Simulation summary

r2SCAN+rVV10 gives TmIn<sub>3</sub>(100)/LiAlSi(110) (remark: this method failed a lab check: work of separation) an ideal work of separation (W<sub>sep</sub>) of 1.38 J m⁻².